Simulation summary

AgAuC2O6 in R32, no. 155, 2 + 2 superlattice; r2SCAN meta-GGA; ρ_calc 6.095 g cm⁻³; mean NN distance 1.488 Å; cell parameter a 4.980 Å; c 32.34 Å; mean Ag–neighbor distance (6 nearest neighbors) 2.317 Å; mean Au–neighbor distance (6 nearest neighbors) 2.299 Å
intermetallic MnFeCo in Cmmm, no. 65, 1 + 1 superlattice; DFT (PBEsol); ρ_calc 8.677 g cm⁻³; mean NN distance 2.405 Å; cell parameter a 2.756 Å; length of lattice vector b 11.95 Å; c 3.943 Å; mean Fe–neighbor distance (8 nearest neighbors) 2.415 Å
titanium tin oxide TiSnO4 in Pca21, no. 29, 2 + 2 superlattice; r2SCAN meta-GGA; ρ_calc 5.768 g cm⁻³; mean NN distance 1.951 Å; cell parameter a 5.633 Å; length of lattice vector b 9.289 Å; c 5.075 Å; mean Ti–neighbor distance (6 nearest neighbors) 1.976 Å